Computed values

MnVAs (P4/nmm) by DFT-r2SCAN -> formation enthalpy -0.50 eV per atom
filled skutterudite Fe4CeAs12 by DFT-r2SCAN -> formation enthalpy -0.34 eV per atom
NbF4 (I4/mmm) by DFT-r2SCAN -> formation enthalpy -3.23 eV per atom
trilayer Ruddlesden–Popper Ni3Pr4O10 (I4/mmm) by r2SCAN+U -> formation enthalpy -2.62 eV per atom